- Li12PtMo5O24 (lithium platinum molybdenum oxide) in P1: HSE06 ΔEf -1.95 eV atom⁻¹
- RbSeS in P-1: r²SCAN+rVV10 ΔEf -0.79 eV atom⁻¹
- SrTiN2 (strontium titanium nitride) in P4/nmm: r2SCAN ΔEf -1.62 eV atom⁻¹
- ordered Ba0.5Sr0.5PtO3 in P2_1/m: r2SCAN ΔEf -1.72 eV atom⁻¹
- Rb2SiBr4 in P21/m: r2SCAN ΔEf -1.33 eV atom⁻¹
- Li4CaGd4Mg3Si4O16F8 in P1: r2SCAN ΔEf -3.43 eV atom⁻¹
- Sc2As in I4/mmm: r2SCAN ΔEf -1.07 eV atom⁻¹
- KLiNb2O4 in P63/mmc: r2SCAN ΔEf -2.46 eV atom⁻¹